Computed values

DFT-HSE06 predicts that TlHoS₂ in R3̄m, rhombohedral (remark: 4f levels left out) has a theoretical least direct gap of 3.23 eV, a theoretical band gap with spin-orbit coupling of 1.86 eV and a theoretical least direct gap with spin-orbit coupling of 3.15 eV. DFT-r2SCAN gives Sr₃Cu₂Zn₉ in Immm, orthorhombic a resistivity times mean free path along worst axis of 21.5 ×10⁻¹⁶ Ω m². DFT-r2SCAN predicts that Cu₃O₂(AsO₄) in Cmc2₁, orthorhombic has a distance to the next valence band of its spin of 0.06 eV. r2SCAN with spin–orbit coupling predicts that Rb₂GeO₂Se in C2/m, monoclinic has a valence spin splitting of 0.00 meV, a valence spin splitting coefficient α of 0.00 eV Å, a conduction spin splitting of 0.00 meV and a conduction spin splitting coefficient α of 0.00 eV Å. DFT-r2SCAN gives Y₁₂Pd₅In in Immm, orthorhombic a states at the Fermi level per eV per atom of its element (Y 4d) of 0.89, a states at the Fermi level per eV per atom of its element (Pd 4d) of 0.13, a states at the Fermi level per eV per atom of its element (In 5s) of 0.012 and a states at the Fermi level per eV per atom of its element (In 5p) of 0.35. DFT-r2SCAN gives SrRuF6 in P-1 an electron effective mass of 38.00 m_e. r2SCAN+rVV10 predicts that C₅H₉N₃ in P2₁2₁2₁, orthorhombic has an electrons per atom (filled shells, C 2p) of 2.8, a band centre from the valence band top (filled shells, C 2p) of -6.06 eV, an electrons per atom (filled shells, H 1s) of 0.6, a band centre from the valence band top (filled shells, H 1s) of -6.49 eV, an electrons per atom (filled shells, N 2p) of 3.6 and a band centre from the valence band top (filled shells, N 2p) of -5.40 eV. DFT-HSE06 predicts that Hf₂CoRhSb₂ in Pm, monoclinic has a theoretical band gap of 1.15 eV.